First-principles data

According to B3LYP-D4/C-PCM, the intermediate in the aqueous oxidation of the Si-Si bond of SiH(OH)2-SiH3 (a cluster model of silicon) by H2O2 with NH3 (3 further explicit waters, etchant at 1 mol/L, its parts already together, multistep oxidation; at this point: adduct) has a Si-Si bond distance (bond to the leaving group) of 2.381 angstrom.

According to B3LYP-D4/C-PCM, the second transition state in the aqueous cleavage of the Si-Si bond of SiH(OH)2-SiH3 (a cluster model of silicon) by OH⁻ with N(CH3)4⁺ (3 further explicit waters, etchant at 1 mol/L, its parts already together, associative path; at this point: Si-Si breaks) has a Si-Si bond distance (bond to the leaving group) of 2.949 angstrom and an imag. freq. (abs. value) of 148 cm⁻¹.

At the B3LYP-D4/C-PCM level, the first transition state in the aqueous oxidation of the Si-Si bond of SiF-Si at a corner of a ten-atom cage cut from silicon and capped with H, as on a (111) face (a cluster model of silicon) by peracetic acid with HF (3 further explicit waters, etchant at 1 mol/L, its parts already together, multistep oxidation; at this point: Si-O forms and 3 H transfers) shows a Si-Si bond distance (bond to the leaving group) of 2.349 angstrom, an imag. freq. (abs. value) of 128 cm⁻¹, a length of the forming Si–O bond of 2.187 angstrom and an angle of the bond being formed to the leaving-group bond of 88 °.

According to B3LYP-D4/C-PCM, the first intermediate in the aqueous oxidation of the Si-Si bond of SiF3-SiH2SiH3 (a cluster model of silicon) by H2O2 (3 further explicit waters, etchant at 1 mol/L, multistep oxidation; at this point: adduct) has a Si-Si bond distance (bond to the leaving group) of 2.339 angstrom, an interatomic distance between Si and O in the new bond of 2.054 angstrom and an angle between the newly bound group and the leaving group at the reaction center of 87 °.

According to B3LYP-D4/C-PCM, the first transition state in the aqueous cleavage of the Si-Si bond of SiH(OH)-Si on an edge of a ten-atom cage cut from silicon and capped with H, as on a (100) face (a cluster model of silicon) by water (helped by NH3) (3 further explicit waters, etchant at 1 mol/L, direct path with no adduct; at this point: Si-O forms, Si-Si breaks and H transfer) has a Si-Si bond distance (bond to the leaving group) of 2.524 angstrom, an imag. freq. (abs. value) of 835 cm⁻¹, a length of the forming Si–O bond of 1.887 angstrom and an angle of the bond being formed to the leaving-group bond of 170 °.

At the B3LYP-D4/C-PCM level, the second transition state in the aqueous cleavage of the Si-Si bond of SiF3-SiH(SiH3)2 (a cluster model of silicon) by OH⁻ (3 further explicit waters, etchant at 1 mol/L, associative path; at this point: Si-Si breaks) shows a Si-Si bond distance (bond to the leaving group) of 3.212 angstrom and an imag. freq. (abs. value) of 79 cm⁻¹.

At the B3LYP-D4/C-PCM level, the second intermediate in the aqueous oxidation of the Si-Si bond of SiF3-SiH2SiH3 (a cluster model of silicon) by H2O2 (3 further explicit waters, etchant at 1 mol/L, multistep oxidation; at this point: adduct) shows a Si-Si bond distance (bond to the leaving group) of 2.359 angstrom, an interatomic distance between Si and O in the new bond of 1.801 angstrom and an angle between the newly bound group and the leaving group at the reaction center of 87 °.

According to B3LYP-D4/C-PCM, the fourth transition state in the aqueous cleavage of the Si-Si bond of SiH2-Si on an edge of a ten-atom cage cut from silicon and capped with H, as on a (100) face (a cluster model of silicon) by NH2O⁻ (3 further explicit waters, etchant at 1 mol/L, associative path; at this point: H transfer) has a Si-Si bond distance (bond to the leaving group) of 4.316 angstrom and an imag. freq. (abs. value) of 993 cm⁻¹.